First-principles data

formula	space group	case	method	remark	result
amorphous In-Ga-Zn oxide (In:Ga:Zn = 3:1:1)	-	In atom (bonded to 5 O; 3.10 Å from the defect) at interstitial H (charge -1; as H on metal; nearest metals Zn at 1.7 Å, In at 1.9 Å, Zn at 2.5 Å, Ga at 3.0 Å and In at 3.1 Å)	r2SCAN	such values missed their lab check, which had only other elements; a learned potential made the glass; usually not the lowest form at this charge	¹¹⁵In C_Q -242 MHz; asymmetry ηQ of the quadrupole coupling tensor 0.47
gas-phase dissociative electron attachment e⁻ + Et2S → CH3CH2SCH2CH2 + H⁻	-	parent molecule: diethyl sulfide	PBE0-D3(BJ)//ωB97X-D3(BJ)	not checked against measurements	thermochemical threshold at 0 K 3.51 eV
amorphous In-Zn-O with In:Zn = 1:3	-	Zn atom (bonded to 4 O; 2.47 Å from the defect) at interstitial H (charge +1; as a hydroxyl; nearest metals Zn at 2.3 Å, Zn at 2.3 Å, Zn at 2.5 Å, Zn at 2.5 Å and In at 2.6 Å)	HSE06 on r2SCAN geometries	such values missed their lab check; a learned potential made the glass	C_Q(⁶⁷Zn) 16.0 MHz
InP (F-43m) with S on 3.7% of the P sites (7.3×10²⁰ cm⁻³)	-	periodic array of neutral dopants, at the undoped r2SCAN+rVV10 lattice, no spin-orbit coupling	LAK on r2SCAN geometries	not checked against measurements	v_doped/v_undoped (band velocity at the Fermi surface, supercell folding corrected) 0.98; band-unfolding weight on the Fermi surface 95 %; projection of the band onto S atoms at the Fermi surface 4.6 %; projected weight of the undoped band on the atom to be replaced, at the Fermi surface 1.4 %
a-InGaZnO4 functionalized with OH at 6.9 groups/nm²	-	surface O atom (bonded to Ga and In, and to Al of the adsorbate; 0.4 Å below the adsorbate-free surface's top heavy atom) beside the adsorbed product of the step O-AlMe(OiPr)* + H2O → O-Al(OH)(OiPr)* + CH4 (earlier: AlMe2(OiPr) monomer binds at O-H and loses Me as CH4), coverage 0.86 per nm²	r2SCAN ΔSCF on r2SCAN+rVV10 geometries	its lab check passed, but had no case like this; one small patch, and a learned potential made the glass; the surface is metastable, as it has a lower form; the product may have lower forms	BE(O 1s) relative to E_vac of the surface prior to adsorption (single-line experimental calibration) 535.14 eV; O 1s core-level shift with respect to the substrate line 0.59 eV; initial-state term of ΔEB(O 1s) relative to the substrate line -0.04 eV; final-state (screening) contribution to the O 1s binding energy shift from the substrate line 0.63 eV
bare copper(111)	-	reaction HfCp(NMe2)3 → Hf(C5H5)(NMe2)2* + NMe2* (HfCp(NMe2)3 = (cyclopentadienyl)tris(dimethylamido)hafnium) at a full inhibitor layer of 1,2,4-triazole (bound by triazole → C2H2N3* + ½ H2; 5.4 per nm²), 1.48 nm² cell	r2SCAN+rVV10	an unconfirmed saddle; the inhibitors move aside, over an unknown barrier	interatomic distance between the reacting hafnium and nitrogen atoms at the transition state 2.51 Å; interatomic distance between the reacting nitrogen and copper atoms at the transition state 2.55 Å
Mo(110), with half a layer of O in threefold hollows (2×1)	-	C atom (in C9H17N2Zr; bonded to 3 H and N; one of 4 alike) of reacted ZrCp(NMe2)3 (split into C9H17N2Zr (on Mo and O) and C2H6N (on Mo)), coverage 0.89 per nm²	RPBE ΔSCF on r2SCAN+rVV10 geometries	its lab check passed, but had no case like this; other products may be lower	C 1s core-level binding energy relative to EF (calibrated against one experimental peak) 285.20 eV
monoclinic HfO2, space group P21/c, doped with lanthanum (6.25% of cation sites) and containing 1.56% compensating oxygen vacancies	-	clamped to the polar phase's (001) plane at +1% biaxial strain, in its own lowest orientation, one quasi-random Hf30La2O63 cell	r2SCAN+rVV10	-	effective coordination number of La 6.1; mean bond length at La sites 2.366 Å; effective coordination number of Hf 6.6; mean bond length at Hf sites 2.134 Å; effective coordination number of O 3.4; mean bond length at O sites 2.140 Å
α-PbO2-type TiO2 with 1 Lu for Ti and 1 F for O in 8 formula units	-	lowest arrangement found, stress-free, space group P1	r2SCAN+rVV10	not checked against measurements; the α-PbO2-type cell's phonons weren't tested	average distance from Ti to its bonded neighbors 1.935 Å; effective coordination number of Ti 5.4; average distance from Lu to its bonded neighbors 2.138 Å; effective coordination number of Lu 5.9
the gas-phase reaction Sn(NMe2)4 + H2O → Sn(NMe2)3(OH) + HNMe2	-	-	CCSD(T)//PBE0-D3(BJ)	not checked against measurements	ΔH_rxn at 298 K -19.2 kJ/mol
H2O adsorbed on bare Ti(0001)	-	coverage 0.84 per nm², intact	r2SCAN+rVV10	this method missed its lab check; the slab's magnetism is unchecked; the slab's magnetism is probably much exaggerated; at best metastable, as a reacted form is lower in r2SCAN+rVV10	electronic adsorption energy ΔE_ads, exothermic negative -0.70 eV
α-quartz SiO2	P3221	Hg on Si's site, net spin 0 μB at charge 0 and 1 μB at charge -1, in a metastable form at charge -1	DD-r2SCAN	a lower electronic state was found; such values missed their lab check	Eem for electron capture at q = 0 (vertical, if radiative) 0.54 eV; vertical photoionisation energy for electron release from charge state -1 9.86 eV; vertical emission energy for recombination of a valence band hole with the defect in charge state -1 0.72 eV; optical ionization energy (vertical) for hole detrapping from charge 0 10.04 eV
SiH3(NMe2) adsorbed on hydroxylated monoclinic HfO2(-111), with 2.3 terminal OH and 2.3 bridging OH per nm²	-	coverage 0.76 per nm², intact	r2SCAN+rVV10	-	d_min(N_ads-Hf_surf) 2.50 Å; d_min(H_ads-Hf_surf) 2.08 Å; d_min(Si_ads-O_surf) 1.80 Å; maximum change in Si–H bond length upon adsorption 0.242 Å; maximum change in Si–N bond length upon adsorption 0.146 Å; maximum change in C–N bond length upon adsorption 0.033 Å
amorphous In-Ga-Zn-O (In:Ga:Zn = 1:1:2)	-	O atom (bonded to 1 Ga and 3 Zn at 1.90 to 2.03 Å), defect-free, quenched sample 3	r2SCAN	such values missed their lab check; a learned potential made the glass	nuclear quadrupole coupling constant C_Q of ¹⁷O -1.15 MHz; asymmetry ηQ of the quadrupole coupling tensor 0.64
the gas-phase oxidative addition Co(CH2CHCH2)(CO)2 + SiH2Cl2 → Co(CH2CHCH2)(SiH2Cl)Cl(CO)2	-	-	ωB97X-D3(BJ)	-	ΔS‡(298 K, 1 bar) relative to separated reactants on the singlet surface -191.6 J/(mol K); ΔZPE‡ (singlet, relative to separated reactants) 5.8 kJ/mol
bare cobalt(0001)	-	bis(ethylcyclopentadienyl)ruthenium adsorbed on a full inhibitor layer of 3-hexyne (bound by hexyne → C6H9* + ½ H2; 3.4 per nm²), 1.47 nm² cell	transition-state theory on rev-vdW-DF2//r2SCAN+rVV10	not checked against measurements; with estimated vibrations	decadic logarithm of the molecular desorption rate constant in s⁻¹ at 150 °C 12.1
ferroelectric Pca2_1 ZrO2(001) film sandwiched between Pt(111) electrodes under short-circuit conditions	-	8 cation planes thick, fcc Pt strained to fit the film, abrupt single-domain model, polarization counted from cubic fluorite	RPBE on r2SCAN+rVV10 geometries	the same calculation in HSE06 missed its lab check; the electrode is strained by up to 5.3%; an electrode reconstructed	electron barrier height for polarization directed away from the interface 2.33 eV; electron injection barrier at the electrode to which the polarization points 2.43 eV; EF − EV at the interface that the polarisation points away from 1.59 eV; hole Schottky barrier height with polarization pointing toward the interface 1.49 eV
cubic AuSc	Pm-3m	r2SCAN structure	LAK + Boltzmann transport with a constant mean free path	the same calculation in r2SCAN missed its lab check; the lattice has imaginary phonons at 295 K in one or more functionals	Hall carrier concentration nH at 295 K (from the magnitude of the mean RH) 10.9 ×10²² cm⁻³; Hall mobility at 295 K normalized to a 1 nm mean free path 0.606 cm²/Vs
(11-21)[1-100] symmetric tilt grain boundary of hcp Zr	-	-	r2SCAN	this method missed its lab check	EGB 0.258 J/m²; interfacial excess volume per unit area -0.05 Å
In_W in the outermost atomic layer of W(110)	-	-	r2SCAN+rVV10 on rescaled rev-vdW-DF2 geometries	the same calculation in rev-vdW-DF2 missed its lab check on pure metals	E_subst for In replacing W, with μ(In) = E(InH3, gas) − (3/2)E(H2, gas) and μ(W) = E(solid W) per atom -3.00 eV; segregation energy relative to the equivalent site 4.4 Å below the surface (negative if this site is favored) -2.83 eV
reaction Rh(cod)(Cp)* → Rh(cod)* + (Cp)* on Rh(111) precovered with 5.1 H per nm²	-	1.57 nm² cell, cod: 1,5-cyclooctadiene	harmonic transition-state theory on RPBE//rev-vdW-DF2	the path may rise further; any barrier to entering the layer is left out; only an estimate, as no saddle converged; may be too fast, as any rise to the separated fragments isn't counted	log10(sr) at 300 °C, with sr the reactive sticking coefficient without blocking by the layer -15.8
two-atom system of uncharged Y and Pb in free space	-	lowest electronic state found, relative to the separate atoms	scalar-relativistic Hartree-Fock	not checked against measurements; lacks spin-orbit coupling, which matters here	two-body interaction energy at 1.8 Å separation 15.05 eV; two-body interaction energy at 2 Å separation 7.236 eV; two-body interaction energy at 2.2 Å separation 3.458 eV; two-body interaction energy at 2.4 Å separation 0.884 eV; two-body interaction energy at 2.6 Å separation -0.499 eV
neutral hydrolysis of the Si–H bond of SiGe in aqueous media (cluster model: Si(GeH3)2(SiH3)–H)	-	3 further explicit waters, in pure water, associative path	PBE0-D3(BJ)/SMD//B3LYP-D4	this method missed its lab check; the change with temperature is unreliable	log₁₀(k_TST/s⁻¹) per bond (pure H₂O, 80 °C) -7.6; log₁₀(k_TST/s⁻¹) per bond (pure H₂O, 160 °C) -5.4
dissociation of adsorbed CH3C(CH3)C(CH3)CH3 into adsorbed CH3C(CH2)C(CH3)CH3 and H on Ru(0001)	-	-	r2SCAN+rVV10//rev-vdW-DF2	not checked against measurements	reaction energy relative to isolated adsorbed species, without coadsorbate interactions -0.69 eV